Simulation summary

r2SCAN with hybrid band edges run on amorphous Ca₀.₈Si₀.₂O₁.₂ on top of Si (remark: a learned potential made the glass; this method failed its lab check) finished: conduction-band offset ΔEc (Ca₀.₈Si₀.₂O₁.₂ minus Si) = 1.657 eV, valence-band offset ΔEv (barrier for holes from Si into Ca₀.₈Si₀.₂O₁.₂) = 3.139 eV
r2SCAN with hybrid band edges run on amorphous Hf₀.₅Sc₀.₅O₁.₅N₀.₁₇ on top of MoTe₂ monolayer (remark: a learned potential made the glass; this method failed its lab check) finished: conduction-band offset ΔEc (Hf₀.₅Sc₀.₅O₁.₅N₀.₁₇ minus MoTe₂) = 1.89 eV, valence-band offset ΔEv (barrier for holes from MoTe₂ into Hf₀.₅Sc₀.₅O₁.₅N₀.₁₇) = 1.794 eV
r2SCAN with HSE06 band edges run on interface between NbRh₃ and InAlAs₂(001) (remark: this method failed its lab check) finished: n-type Schottky barrier = 0.70 eV, p-type Schottky barrier = 0.66 eV
r2SCAN+rVV10 with HSE06 band edges run on cubic Co₂MnSi(110)/orthorhombic YScO₃(100) stack (remark: this method failed a lab check: a barrier's change between two metals on one substrate) finished: n-type Schottky barrier = 2.77 eV, p-type Schottky barrier = 3.53 eV
r2SCAN with HSE06 band edges run on interface between C₄₉-TiSi₂ and 3C-SiC(001) (remark: this method failed its lab check) finished: n-type Schottky barrier = 0.45 eV, p-type Schottky barrier = 1.77 eV
r2SCAN with HSE06 band edges run on interface between Au₅Sn and InAs(110) (remark: this method failed its lab check) finished: n-type Schottky barrier = -0.25 eV, p-type Schottky barrier = 0.50 eV
r2SCAN with HSE06 band edges run on interface between Nb₃Au₂ and AlGaSb₂(001) (remark: this method failed its lab check) finished: n-type Schottky barrier = 0.48 eV, p-type Schottky barrier = 0.37 eV
r2SCAN+rVV10 with HSE06 band edges run on hexagonal Mg(101̄0)/hexagonal GaN(101̄0) stack (remark: this method failed a lab check: a barrier's change between two metals on one substrate) finished: n-type Schottky barrier = 1.47 eV, p-type Schottky barrier = 1.73 eV [experiment: Mg on GaN: Schottky barrier for electrons = 0.77 eV (ion sputtered and annealed surface, XPS), Schottky barrier for holes = 1.92 eV (p-type, ion sputtered and annealed, XPS)]